| Crystal | Space group | Case | Functional | Remark | Result |
|---|---|---|---|---|---|
| Cr6AgSe8 | R-3 | - | SevenNet-l3i5 (machine-learned potential) | - | shear modulus (Hill average) 19.26 GPa; Young's modulus (Hill average) 52.00 GPa; elastic constant C11 71.27 GPa; elastic constant C12 36.08 GPa; elastic constant C13 45.14 GPa; elastic constant C33 167.8 GPa |
| AgC4N3 | Ima2 | at 2 GPa | rev-vdW-DF2 | doubtful | hole mass (harmonic mean over directions) 2.413 m_e |